Simulation summary

Calculations on a Ga atom (bonded to 4 O; 3.86 Å from the defect) at interstitial H (charge +1; as a hydroxyl; nearest metals Zn at 2.3 Å, Ga at 2.6 Å, In at 2.6 Å, In at 2.7 Å and Ga at 2.9 Å) in a-InGaZnO (In:Ga:Zn = 2:3:1) with DFT (r2SCAN) (remark: not checked against measurements; a learned potential made the glass; without the cell's charged background, about 0.2 eV higher per unit of positive charge; with the core hole its sign may differ) yield an initial-state Ga 1s binding-energy shift (relative to its element's mean in the defect-free film) of -0.48 eV and an initial-state Ga 1s binding-energy shift (relative to the same atom without the defect) of 0.10 eV.
Calculations on a Ga atom (with a share of the trapped electrons; neighbours O at 1.83, 1.89 and 1.91 Å; nearest metal Ga at 2.44 Å; 1.66 Å from the defect) at an O vacancy (charge 0; the missing O was bonded to 2 In and 2 Ga; nearest metals Ga at 1.7 Å, Ga at 1.8 Å, In at 2.0 Å, In at 2.4 Å and In at 3.5 Å) in a-InGaZnO (In:Ga:Zn = 3:2:1) with DFT (r2SCAN) (remark: not checked against measurements; a learned potential made the glass; includes a lasting rearrangement of the glass; with the core hole its sign may differ) yield an initial-state Ga 1s binding-energy shift (relative to its element's mean in the defect-free film) of 0.23 eV and an initial-state Ga 1s binding-energy shift (relative to the same atom without the defect) of 0.11 eV.
With DFT (r2SCAN), we obtain for a Ga atom (bonded to 4 O; 3.51 Å from the defect) at an O vacancy with one H 2.8 Å away (charge -1; as H on metal; the missing O was bonded to 2 Ga and 1 Zn; the metals nearest to the vacant site are Ga at 1.5 Å, Ga at 1.5 Å, Zn at 2.6 Å, Ga at 3.5 Å and Zn at 3.5 Å) in a-Ga-Zn-O (cation ratio Ga:Zn = 2:1) (remark: not checked against measurements; a learned potential made the glass; metals trap two of the electrons; without the cell's charged background, about 0.2 eV higher per unit of positive charge; with the core hole its sign may differ) an initial-state Ga 1s binding-energy shift (relative to its element's mean in the defect-free film) of 0.38 eV and an initial-state Ga 1s binding-energy shift (relative to the same atom without the defect) of 0.01 eV.
Calculations on a Ga atom (bonded to 5 O; 3.78 Å from the defect) at an O vacancy with one H 2.2 Å away (charge -1; as H on metal; the missing O was bonded to 2 Ga and 1 Zn; the metals nearest to the vacant site are Ga at 1.6 Å, Ga at 1.7 Å, Zn at 2.4 Å, Ga at 3.0 Å and Ga at 3.1 Å) in a-Ga-Zn-O (cation ratio Ga:Zn = 5:1) with DFT (r2SCAN) (remark: not checked against measurements; a learned potential made the glass; metals trap two of the electrons; without the cell's charged background, about 0.2 eV higher per unit of positive charge; with the core hole its sign may differ) yield an initial-state Ga 1s binding-energy shift (relative to its element's mean in the defect-free film) of 0.15 eV and an initial-state Ga 1s binding-energy shift (relative to the same atom without the defect) of -0.02 eV.